{"compound": "Y₂IrSi₂", "space_group": "No. 127", "method": "r²SCAN+rVV10", "atomic volume [Å³/atom]": 18.8}
{"compound": "GaAlNP", "space_group": "P3m1", "method": "DFT-HSE06", "atomic volume [Å³/atom]": 15.2}
{"compound": "BaLaPd₂As₂", "space_group": "No. 164", "method": "DFT-PBEsol", "atomic volume [Å³/atom]": 23.5}
{"compound": "Ge5Si7", "space_group": "P3m1", "method": "DFT (LDA)", "atomic volume [Å³/atom]": 20.4}